{"compound": "Sn2Ge2O7", "space_group": "P-1", "method": "DFT (r2SCAN)", "net magnetization [Bohr magnetons per atom]": 0.00}
{"compound": "Mg6GaGe2", "space_group": "Immm", "method": "DFT (r2SCAN)", "net magnetization [Bohr magnetons per atom]": 0.00}
{"compound": "LuMoO4", "space_group": "C2/c", "method": "hybrid DFT (HSE06)", "net magnetization [Bohr magnetons per atom]": 0.00}
{"compound": "ZrTi4Be5", "space_group": "P4/mmm", "method": "r2SCAN+rVV10", "net magnetization [Bohr magnetons per atom]": 0.00}
{"compound": "Cd8Ga8P8OS7", "space_group": "P1", "method": "r2SCANh", "net magnetization [Bohr magnetons per atom]": 0.00}
{"compound": "Sr16Al24O48Se3Br", "space_group": "F-43m", "method": "DFT (r2SCAN)", "net magnetization [Bohr magnetons per atom]": 0.00}
{"compound": "Y16Hf15TiO56", "space_group": "R-3m", "method": "DFT (r2SCAN)", "net magnetization [Bohr magnetons per atom]": 0.00}
{"compound": "KSrBi2", "space_group": "P4/mmm", "method": "DFT (r2SCAN)", "net magnetization [Bohr magnetons per atom]": 0.00}
{"compound": "tetragonal dimanganese antimonide", "expt.": "saturation moment per atom 0.624 μB (Cu2Sb (C38) type, extrapolated to 0 K, magnetization)", "method": "DFT (r2SCAN)", "remark": "the magnetic order is undecided", "net magnetization [Bohr magnetons per atom]": 0.29}
{"compound": "CrBrCl2", "space_group": "C2/m", "method": "r2SCAN+rVV10", "remark": "the magnetic order is undecided", "net magnetization [Bohr magnetons per atom]": 0.75}
{"compound": "Ca2SeCl2", "space_group": "P-3m1", "method": "r2SCAN+rVV10", "net magnetization [Bohr magnetons per atom]": 0.00}
{"compound": "schafarzikite-type NiSb2O4", "method": "r2SCAN+U", "net magnetization [Bohr magnetons per atom]": 0.00}
{"compound": "Mo4(P4O13)(PO4)(P2O7)", "space_group": "P-1", "method": "r2SCAN+U", "net magnetization [Bohr magnetons per atom]": 0.00}
{"compound": "Heusler LiAg2Sn", "method": "DFT (r2SCAN)", "net magnetization [Bohr magnetons per atom]": 0.00}
{"compound": "Ca3Mg7Sn4", "space_group": "C2/m", "method": "DFT (r2SCAN)", "net magnetization [Bohr magnetons per atom]": 0.00}
{"compound": "LaRuSiN", "space_group": "P4/nmm", "method": "DFT (r2SCAN)", "net magnetization [Bohr magnetons per atom]": 0.00}